Mn2Fe3Sb(PO4)6 (R3) / r2SCAN+U shifted to the HSE06 gap / photon energy hν at the 1 per micron onset of direct absorption: 3.52 eV / theoretical excess of the optical onset over the energy gap: 0.01 eV / photon energy hν at the 10 per micron onset of direct absorption: 4.30 eV / direct optical absorption coefficient α at λ = 589 nm: 0.00 per μm / photovoltaic efficiency limit of a 0.5 μm film from direct optical transitions: 1.1 %
Sr7Ru6O21 (R3) / r²SCAN / plasma energy: 1.20 eV / RMS Fermi velocity: 3.03 ×10⁵ m/s / electrical resistivity times electron MFP: 103 ×10⁻¹⁶ Ω m² / minimum plasma frequency: 0.02 eV / maximum Drude plasma frequency: 1.47 eV / product of bulk resistivity and mean free path (ρ0λ) along the optimal axis: 68.7 ×10⁻¹⁶ Ω m²